r2SCAN+rVV10 gives CoFeTe4 (P2/m) a monolayer thickness between outermost atomic centers of 3.01 Å, a layer-to-layer distance in the crystal of 5.56 Å and a minimum interlayer atom–atom distance of 3.51 Å.
r2SCAN+rVV10 gives BaSrPd (P3m1) a monolayer thickness between outermost atomic centers of 3.22 Å, a monolayer strain on release from the crystal of 1.5 %, a layer-to-layer distance in the crystal of 7.33 Å and a minimum interlayer atom–atom distance of 4.70 Å.
r2SCAN+rVV10 predicts that Ba7SrPt3 (Cm) has a monolayer thickness between outermost atomic centers of 3.37 Å, a layer-to-layer distance in the crystal of 7.44 Å and a minimum interlayer atom–atom distance of 4.72 Å.
r2SCAN+rVV10 gives BiCuP2Se6 (R-3) a monolayer thickness between outermost atomic centers of 3.57 Å, a monolayer strain on release from the crystal of 0.0 %, a layer-to-layer distance in the crystal of 6.75 Å and a minimum interlayer atom–atom distance of 3.75 Å.
r2SCAN+rVV10 predicts that Pb2CdO2ICl (Cm) has a monolayer thickness between outermost atomic centers of 4.11 Å, a layer-to-layer distance in the crystal of 6.80 Å and a minimum interlayer atom–atom distance of 3.72 Å.
r2SCAN+rVV10 gives NiTiSnSe3 (P21/m) a monolayer thickness between outermost atomic centers of 4.75 Å, a layer-to-layer distance in the crystal of 6.76 Å and a minimum interlayer atom–atom distance of 3.50 Å.
r2SCAN+U+rVV10 predicts that Fe(CO3)(SO4) (P-1) has a monolayer thickness between outermost atomic centers of 9.64 Å, a layer-to-layer distance in the crystal of 7.87 Å and a minimum interlayer atom–atom distance of 2.99 Å.
r2SCAN+rVV10 gives Y4As3 (R-3m) a monolayer thickness between outermost atomic centers of 9.75 Å, a monolayer strain on release from the crystal of -0.2 %, a layer-to-layer distance in the crystal of 12.89 Å and a minimum interlayer atom–atom distance of 3.89 Å.
r2SCAN+rVV10 predicts that tantalum disulphide (TaS2) (R3m) (layer: kind 2 of 2) has a monolayer thickness between outermost atomic centers of 3.11 Å, a monolayer strain on release from the crystal of -0.4 %, a layer-to-layer distance in the crystal of 6.00 Å and a minimum interlayer atom–atom distance of 3.49 Å.
r2SCAN+rVV10 predicts that GdHBr2 (P63/mmc) has a monolayer thickness between outermost atomic centers of 3.84 Å, a monolayer strain on release from the crystal of 0.0 %, a layer-to-layer distance in the crystal of 6.99 Å and a minimum interlayer atom–atom distance of 3.86 Å.
r2SCAN+rVV10 gives TaNb2S6 (C2/m) a monolayer thickness between outermost atomic centers of 3.19 Å, a layer-to-layer distance in the crystal of 6.08 Å and a minimum interlayer atom–atom distance of 3.55 Å.
r2SCAN+rVV10 gives TaSe3 (P21/m) a monolayer thickness between outermost atomic centers of 6.92 Å, a layer-to-layer distance in the crystal of 8.16 Å and a minimum interlayer atom–atom distance of 3.56 Å.
r2SCAN+rVV10 gives ScCl (R-3m) a monolayer thickness between outermost atomic centers of 5.78 Å, a monolayer strain on release from the crystal of 0.0 %, a layer-to-layer distance in the crystal of 8.85 Å and a minimum interlayer atom–atom distance of 3.67 Å.
r2SCAN+rVV10 gives C15H12N6O3Zn (P-1) a monolayer thickness between outermost atomic centers of 6.31 Å, a layer-to-layer distance in the crystal of 5.61 Å and a minimum interlayer atom–atom distance of 1.73 Å.
r2SCAN+rVV10 gives Co2TaTe3 (P21/m) a monolayer thickness between outermost atomic centers of 3.88 Å, a layer-to-layer distance in the crystal of 6.92 Å and a minimum interlayer atom–atom distance of 3.89 Å.
r2SCAN+rVV10 predicts that zirconium disulphide (ZrS2) (P-3m1) has a monolayer thickness between outermost atomic centers of 2.88 Å, a monolayer strain on release from the crystal of 0.0 %, a layer-to-layer distance in the crystal of 5.86 Å and a minimum interlayer atom–atom distance of 3.66 Å.
r2SCAN+rVV10 gives SrMo2O5(SeO3)2 (P-1) a monolayer thickness between outermost atomic centers of 5.95 Å, a layer-to-layer distance in the crystal of 6.52 Å and a minimum interlayer atom–atom distance of 2.80 Å.
r2SCAN+U+rVV10 gives iron(IV) fluoride (FeF4) (P21/c) a monolayer thickness between outermost atomic centers of 2.94 Å, a layer-to-layer distance in the crystal of 4.60 Å and a minimum interlayer atom–atom distance of 2.86 Å.
r2SCAN+rVV10 predicts that CrNb2Te6 (P-1) has a monolayer thickness between outermost atomic centers of 3.84 Å, a layer-to-layer distance in the crystal of 6.96 Å and a minimum interlayer atom–atom distance of 3.95 Å.
r2SCAN+rVV10 gives Y3AlC3 (Pmma) a monolayer thickness between outermost atomic centers of 9.89 Å, a layer-to-layer distance in the crystal of 9.96 Å and a minimum interlayer atom–atom distance of 3.27 Å.
r2SCAN+rVV10 predicts that ZrSnSeS3 (Pmn21) has a monolayer thickness between outermost atomic centers of 3.07 Å, a monolayer strain on release from the crystal of 0.0 %, a layer-to-layer distance in the crystal of 6.02 Å and a minimum interlayer atom–atom distance of 3.67 Å.
r2SCAN+rVV10 predicts that HoTmGeBr2 (P3m1) has a monolayer thickness between outermost atomic centers of 6.60 Å, a monolayer strain on release from the crystal of 0.0 %, a layer-to-layer distance in the crystal of 9.73 Å and a minimum interlayer atom–atom distance of 3.92 Å.
r2SCAN+rVV10 predicts that RuOCl2 (Immm) has a monolayer thickness between outermost atomic centers of 3.25 Å, a layer-to-layer distance in the crystal of 5.62 Å and a minimum interlayer atom–atom distance of 3.50 Å.
r2SCAN+rVV10 predicts that BaGeF4 (P4/nmm) has a monolayer thickness between outermost atomic centers of 7.92 Å, a monolayer strain on release from the crystal of -0.2 %, a layer-to-layer distance in the crystal of 10.30 Å and a minimum interlayer atom–atom distance of 3.37 Å.
r2SCAN+rVV10 predicts that P (P-3m1) has a monolayer thickness between outermost atomic centers of 1.23 Å, a monolayer strain on release from the crystal of -0.2 %, a layer-to-layer distance in the crystal of 4.66 Å and a minimum interlayer atom–atom distance of 3.92 Å.
r2SCAN+U+rVV10 gives Ca3Fe2O5Br2 (I4/mmm) a monolayer thickness between outermost atomic centers of 9.87 Å, a monolayer strain on release from the crystal of -0.2 %, a layer-to-layer distance in the crystal of 12.49 Å and a minimum interlayer atom–atom distance of 3.83 Å.
r2SCAN+rVV10 gives Hf2TeSe3 (P-3m1) a monolayer thickness between outermost atomic centers of 3.71 Å, a monolayer strain on release from the crystal of 0.0 %, a layer-to-layer distance in the crystal of 6.44 Å and a minimum interlayer atom–atom distance of 3.77 Å.
r2SCAN+rVV10 predicts that PdTe4 (Pmna) has a monolayer thickness between outermost atomic centers of 4.14 Å, a layer-to-layer distance in the crystal of 7.01 Å and a minimum interlayer atom–atom distance of 3.50 Å.
r2SCAN+rVV10 gives ZrP2Se6 (R3) a monolayer thickness between outermost atomic centers of 3.50 Å, a monolayer strain on release from the crystal of 0.4 %, a layer-to-layer distance in the crystal of 6.71 Å and a minimum interlayer atom–atom distance of 3.83 Å.
r2SCAN+rVV10 predicts that NaH2SI (Pmma) has a monolayer thickness between outermost atomic centers of 6.19 Å, a layer-to-layer distance in the crystal of 6.62 Å and a minimum interlayer atom–atom distance of 2.76 Å.
r2SCAN+rVV10 gives Ni2RhSe6 (C2/m) a monolayer thickness between outermost atomic centers of 2.74 Å, a layer-to-layer distance in the crystal of 4.97 Å and a minimum interlayer atom–atom distance of 3.24 Å.
r2SCAN+rVV10 predicts that LiCrP2Se6 (C2) has a monolayer thickness between outermost atomic centers of 3.33 Å, a monolayer strain on release from the crystal of 0.0 %, a layer-to-layer distance in the crystal of 6.72 Å and a minimum interlayer atom–atom distance of 3.89 Å.